amorphous HfO2 surface with an OH density of 6.7 nm⁻², reaction O-H* + Hf(MeCp)2Me2 → O-Hf(MeCp)Me2* + MeCpH (Hf(MeCp)2Me2 = dimethylbis(methylcyclopentadienyl)hafnium) at a full inhibitor layer of bis(dimethylamino)dimethylsilane (bound by SiMe2(NMe2)2 + H* → SiC4H12N* + C2H7N; 1.7 per nm²), less one molecule per cell,, lateral cell area 1.19 nm², under 10 Pa of gas
functional: transition-state theory on HSE06-D3(BJ)//r2SCAN+rVV10
remark: not checked against measurements; a surface atom is drawn up, over an unknown barrier; an unconfirmed saddle; one patch of a glass that a learned potential made; with estimated vibrations
log10 of net reaction events per site per second at 150 °C, disregarding competing reactions: -17.8
log10 of net reaction events per site per second at 250 °C, disregarding competing reactions: -12.4
log10 of net reaction events per site per second at 350 °C, disregarding competing reactions: -10.5

bare C54-TiSi2(001), reaction Mo(C6H6)2 → C12H11Mo* + H* (by C-H scission), 1.57 nm² cell, gas at 10 Pa
functional: transition-state theory on rev-vdW-DF2//r2SCAN+rVV10
remark: this method missed its lab check on sticking probabilities; a lower, reacted state exists; a structure isn't fully relaxed; the saddle may be that of another motion; the slab has a lower form
log10 of net reaction events per site per second at 150 °C, disregarding competing reactions: -6.7
log10 of net reaction events per site per second at 250 °C, disregarding competing reactions: -5.3
log10 of net reaction events per site per second at 350 °C, disregarding competing reactions: -4.3
log10 of net reaction events per site per second at 450 °C, disregarding competing reactions: -3.6

dehydrated amorphous SiO2 with 1.4 free OH groups per nm² and strained, exposed Si atoms, reaction B2H6 → B2H5* + H* (in which further bonds part too, opening one of the surface's Si-O bonds), lateral cell area 1.45 nm², under 10 Pa of gas
functional: transition-state theory on rev-vdW-DF2//r2SCAN+rVV10
remark: this method missed its lab check on sticking probabilities; one patch of a glass that a learned potential made; other bonds change too; the product can fall back, so it assumes a further step that takes 1 s; the slab has a lower form
log10 of net reaction events per site per second at 150 °C, disregarding competing reactions: -1.8
log10 of net reaction events per site per second at 250 °C, disregarding competing reactions: -1.2
log10 of net reaction events per site per second at 350 °C, disregarding competing reactions: -1.3
log10 of net reaction events per site per second at 450 °C, disregarding competing reactions: -2.6

a-Si3N4 slab terminated by NH2 (4.3 nm⁻²) and NH (4.3 nm⁻²), reaction NH2* + pyrrole → NC4H4* + NH3, lateral cell area 1.16 nm², under 10 Pa of gas
functional: transition-state theory on r2SCAN+rVV10
remark: this method missed its lab check on sticking probabilities; its edge-sharing tetrahedra may be unusually reactive; one patch of a glass that a learned potential made; the slab has a lower form; with estimated vibrations
log10 of net reaction events per site per second at 150 °C, disregarding competing reactions: -11.5
log10 of net reaction events per site per second at 250 °C, disregarding competing reactions: -9.4
log10 of net reaction events per site per second at 350 °C, disregarding competing reactions: -7.9
log10 of net reaction events per site per second at 450 °C, disregarding competing reactions: -6.9

dimerized Si(100)-(2×1) surface saturated with one H atom per dimer atom, reaction Si2H6 → SiH2(SiH3)* + H* (opening one of the surface's Si-Si bonds), lateral cell area 1.18 nm², under 10 Pa of gas
functional: transition-state theory on optB88-vdW//r2SCAN+rVV10
remark: r2SCAN+rVV10 missed its lab check on sticking probabilities; with estimated vibrations
log10 of net reaction events per site per second at 150 °C, disregarding competing reactions: -19.7
log10 of net reaction events per site per second at 250 °C, disregarding competing reactions: -15.7
log10 of net reaction events per site per second at 350 °C, disregarding competing reactions: -12.9
log10 of net reaction events per site per second at 450 °C, disregarding competing reactions: -10.9

bare Ru(0001), reaction HfCl4 → HfCl3* + Cl* at a full inhibitor layer of benzenethiol (bound by PhSH → C6H5* + S* + ½ H2; 1.9 per nm²), 1.57 nm² cell, gas at 10 Pa
functional: transition-state theory on optB88-vdW//r2SCAN+rVV10
remark: not checked against measurements; a higher saddle may lie on the way; from a constrained structure, not a true saddle; the inhibitors move aside, over an unknown barrier; the product can fall back, so it assumes a further step that takes 1 s; with estimated vibrations
log10 of net reaction events per site per second at 150 °C, disregarding competing reactions: -4.0
log10 of net reaction events per site per second at 250 °C, disregarding competing reactions: -5.8
log10 of net reaction events per site per second at 350 °C, disregarding competing reactions: -7.0

bare cobalt(0001), reaction MoO2Cl2 → MoOCl2* + O* at a full inhibitor layer of butanethiol (bound by BuSH → C4H9S* + ½ H2; 6.1 per nm²), lateral cell area 1.47 nm², under 10 Pa of gas
functional: transition-state theory on r2SCAN+rVV10
remark: not checked against measurements; from a constrained structure, not a true saddle; the inhibitors move aside, over an unknown barrier; the product can fall back, so it assumes a further step that takes 1 s; the top may be a constrained point on the way into the layer; with estimated vibrations
log10 of net reaction events per site per second at 250 °C, disregarding competing reactions: -18.9
log10 of net reaction events per site per second at 400 °C, disregarding competing reactions: -14.7
log10 of net reaction events per site per second at 550 °C, disregarding competing reactions: -13.7

amorphous TiO2 with 4.1 OH per nm², reaction O-[C4H12NSi]* + MoO2Cl2 → O-MoOCl2(O[C4H12NSi])* at a full inhibitor layer of bis(dimethylamino)dimethylsilane (bound by SiMe2(NMe2)2 + H* → SiC4H12N* + C2H7N; 2.0 per nm²), 1.46 nm² cell, gas at 10 Pa
functional: transition-state theory on optB88-vdW//r2SCAN+rVV10
remark: not checked against measurements; one patch of a glass that a learned potential made; the product can fall back, so it assumes a further step that takes 1 s; with estimated vibrations
log10 of net reaction events per site per second at 250 °C, disregarding competing reactions: -4.0
log10 of net reaction events per site per second at 400 °C, disregarding competing reactions: -6.3
log10 of net reaction events per site per second at 550 °C, disregarding competing reactions: -7.7

bare tungsten(110), reaction Mo(NtBu)2(NMe2)2 → Mo(NtBu)2(NMe2)* + NMe2* (Mo(NtBu)2(NMe2)2 = bis(tert-butylimido)bis(dimethylamido)molybdenum) at a full inhibitor layer of trimethoxy(propyl)silane (bound by Si(nPr)(OMe)3 → SiC5H13O2* + CH2O* + ½ H2; 2.0 per nm²), lateral cell area 1.48 nm², under 10 Pa of gas
functional: transition-state theory on optB88-vdW//r2SCAN+rVV10
remark: not checked against measurements; a product has no bond to the surface, and might desorb; the inhibitors move aside, over an unknown barrier; with estimated vibrations
log10 of net reaction events per site per second at 150 °C, disregarding competing reactions: -33.8
log10 of net reaction events per site per second at 250 °C, disregarding competing reactions: -28.6
log10 of net reaction events per site per second at 350 °C, disregarding competing reactions: -25.1

amorphous Ta2O5 surface with an OH density of 4.7 nm⁻², reaction [C2H3O2]H* + Ru(EtCp)2 → [C2H3O2]Ru(EtCp)* + EtCpH (Ru(EtCp)2 = bis(ethylcyclopentadienyl)ruthenium) at a full inhibitor layer of acetic acid (bound by AcOH + OH* → C2H3O2* + H2O; 3.9 per nm²), lateral cell area 1.27 nm², under 10 Pa of gas
functional: transition-state theory on rev-vdW-DF2//r2SCAN+rVV10
remark: not checked against measurements; one patch of a glass that a learned potential made; the reference layer relaxed to a lower form; the slab has a lower form; with estimated vibrations
log10 of net reaction events per site per second at 150 °C, disregarding competing reactions: -12.3
log10 of net reaction events per site per second at 250 °C, disregarding competing reactions: -9.9
log10 of net reaction events per site per second at 350 °C, disregarding competing reactions: -8.3

amorphous Al2O3 with 7.2 OH per nm², reaction O-H* + MoO2Cl2 → O-MoO2Cl* + HCl at a full inhibitor layer of 1,2,4-triazole (bound by triazole + OH* → C2H2N3* + H2O; 2.7 per nm²), less one molecule per cell,, 1.11 nm² cell, gas at 10 Pa
functional: transition-state theory on ωB97M-V//r2SCAN+rVV10
remark: not checked against measurements; one patch of a glass that a learned potential made; the slab has a lower form; with estimated vibrations
log10 of net reaction events per site per second at 250 °C, disregarding competing reactions: 4.2
log10 of net reaction events per site per second at 400 °C, disregarding competing reactions: 4.1
log10 of net reaction events per site per second at 550 °C, disregarding competing reactions: 3.9

bare TiN(100) slab, reaction Mo(MeCp)(CO)2(NO) → O* + C8H7MoNO2* (Mo(MeCp)(CO)2(NO) = dicarbonyl(methylcyclopentadienyl)(nitrosyl)molybdenum) at a full inhibitor layer of acetylacetone (enol) (bound by Hacac → C5H7O2* + ½ H2; 3.4 per nm²), less one molecule per cell,, lateral cell area 1.78 nm², under 10 Pa of gas
functional: transition-state theory on rev-vdW-DF2//r2SCAN+rVV10
remark: not checked against measurements; from a constrained structure, not a true saddle; the rate leaves out the wait in a deeper state, so may be far too fast; the top may be a constrained point on the way into the layer; with estimated vibrations
log10 of net reaction events per site per second at 150 °C, disregarding competing reactions: -7.0
log10 of net reaction events per site per second at 250 °C, disregarding competing reactions: -6.2
log10 of net reaction events per site per second at 350 °C, disregarding competing reactions: -5.7

disordered RuO2 layer on Ru(0001), with 3.8 OH per nm² (a model of ruthenium's native oxide), reaction RuO4 → RuO3* + O*, 1.57 nm² cell, gas at 10 Pa
functional: transition-state theory on r2SCAN+rVV10
remark: this method missed its lab check on sticking probabilities; a structure isn't fully relaxed; includes a rearrangement of the surface; its electronic state is in doubt; one patch of a glass that a learned potential made; the product can fall back, so it assumes a further step that takes 1 s; with estimated vibrations
log10 of net reaction events per site per second at 150 °C, disregarding competing reactions: -8.4
log10 of net reaction events per site per second at 250 °C, disregarding competing reactions: -6.9
log10 of net reaction events per site per second at 350 °C, disregarding competing reactions: -5.9
log10 of net reaction events per site per second at 450 °C, disregarding competing reactions: -5.2

bare molybdenum(110), reaction Mo(CO)6 → Mo(CO)6* (between the inhibitors) at a full inhibitor layer of trimethylamine (bound by NMe3 → C3H8N* + ½ H2; 3.3 per nm²), lateral cell area 1.54 nm², under 10 Pa of gas
functional: transition-state theory on r2SCAN+rVV10
remark: not checked against measurements; from a constrained structure, not a true saddle; the top may be a constrained point on the way into the layer; with estimated vibrations
log10 of net reaction events per site per second at 150 °C, disregarding competing reactions: 4.1
log10 of net reaction events per site per second at 250 °C, disregarding competing reactions: 3.6
log10 of net reaction events per site per second at 350 °C, disregarding competing reactions: 2.9

amorphous InGaZnO4 surface with an OH density of 6.9 nm⁻², reaction O-H* + Ru(tmm)(CO)3 → O-Ru(CO)3(tmm·H)* (Ru(tmm)(CO)3 = tricarbonyl(trimethylenemethane)ruthenium) at a full inhibitor layer of butanethiol (bound by BuSH + OH* → C4H9S* + H2O; 5.2 per nm²), less one molecule per cell,, lateral cell area 1.16 nm², under 10 Pa of gas
functional: transition-state theory on rev-vdW-DF2//r2SCAN+rVV10
remark: not checked against measurements; a higher saddle may lie on the way; from a constrained structure, not a true saddle; one patch of a glass that a learned potential made; the product can fall back, so it assumes a further step that takes 1 s; the slab has a lower form; with estimated vibrations
log10 of net reaction events per site per second at 150 °C, disregarding competing reactions: -40.6
log10 of net reaction events per site per second at 250 °C, disregarding competing reactions: -35.4
log10 of net reaction events per site per second at 350 °C, disregarding competing reactions: -31.9

hydroxylated monoclinic ZrO2(-111), with 4.5 bridging OH per nm², carrying the product of MoCl5 → MoCl4* + Cl*, reaction MoCl4* + H2 → MoHCl3* + HCl, lateral cell area 1.33 nm², under 10 Pa of gas
functional: transition-state theory on optB88-vdW//r2SCAN+rVV10
remark: not checked against measurements; an unconfirmed saddle; the precursor's own reaction is doubtful; the reference surface relaxed to a lower form; with estimated vibrations
log10 of net reaction events per site per second at 150 °C, disregarding competing reactions: -13.7
log10 of net reaction events per site per second at 250 °C, disregarding competing reactions: -10.2
log10 of net reaction events per site per second at 350 °C, disregarding competing reactions: -8.0
log10 of net reaction events per site per second at 450 °C, disregarding competing reactions: -6.4